compound; symmetry; case; functional; remark; result
Hf6TlGaN; F-43m; -; PBEsol; -; volume 18.5 Å³/atom
calcium nickel oxide Ca2Ni2O5; P4/mmm; (110) plane strained biaxially by +3.6%; PBEsol; -; "density of states within about 0.2 eV of the Fermi level 0.577 states/eV per atom; energy relative to the unstrained cell 23.02 meV/atom; mean in-plane stress, positive in tension 8.986 GPa"
Lu3IrO6; R-3; -; MS1; -; electron effective mass 2.71 m_e
intermetallic Ca2MgNi4Al3; P-4m2; +1.6% axial strain along [001] at fixed cross-section; r²SCAN; doubtful; density of states within about 0.2 eV of the Fermi level 0.576 states/eV per atom
Mg12Ag2AlGa; Cmmm; -1% biaxial strain in the (001) plane; PBEsol; -; "longest distance from Al to its first shell of neighbours 3.241 Å; strain normal to the (001) plane 1.167 %"
magnesium scandium hafnium oxide MgSc2HfO; P4/mmm; -; r²SCAN; doubtful; "lattice constant c 4.403 Å; mean distance from the Hf site to its 2 nearest neighbours 2.202 Å"
barium tin oxide Ba6SnO8; Fm-3m; -; r²SCAN; doubtful; hole mass (harmonic mean over directions) 1.116 m_e
carbon ditelluride; Pbcn; -; PBEsol0; -; calculated smallest direct gap 2.083 eV
intermetallic Co7Al; Fm-3m; +2.25% (001) biaxial strain, out-of-plane dimension fixed; MEAM (force field); -; "energy relative to the unstrained cell 15.33 meV/atom; mean in-plane stress, positive in tension 8.657 GPa"
MnNbRh2; P4/mmm; -; PBEsol; -; "elastic constant C13 197.0 GPa; elastic constant C33 296.2 GPa; elastic constant C44 119.5 GPa; largest spin moment on one atom 3.452 μB; Poisson's ratio (Hill average) 0.335; longitudinal speed of sound in a polycrystal 5.657 km/s"
intermetallic BaCuPb2; Cmcm; -; PET-OMat-S (machine-learned potential); -; volume 30.5 Å³/atom
C6N4; P21/c; +0.8% biaxial strain in the (010) plane; r²SCAN+D3(BJ); -; "energy relative to the unstrained cell -0.039 meV/atom; mean in-plane stress, positive in tension 0.140 GPa"
Y2ZrIr3; P4/mmm; +2% biaxial strain in the (001) plane; PBEsol; doubtful; "density of states within about 0.2 eV of the Fermi level 0.629 states/eV per atom; energy relative to the unstrained cell 10.70 meV/atom"
ZnPd2In; Fm-3m; -; rMS-RPBEl; -; volume 15.8 Å³/atom
C14H22CuN4; P-1; at 0.5 GPa; SOGGA11; -; magnetic moment 0.02 μB/atom
barium erbium palladium oxide BaEr2PdO5; Immm; -; BEEF-vdW; doubtful: the cell isn't fully relaxed; volume 15.1 Å³/atom